Computed values

Compound	System	Functional	Remark	Segregation energy from substitutional solution in bulk ruthenium (negative when the solute is bound) [eV]
Zn at the Σ7 (0001) twist grain boundary in hcp Ru	substituting on the most open Ru site, one solute atom per 1.33 nm²	r²SCAN	this method missed its lab check	-0.66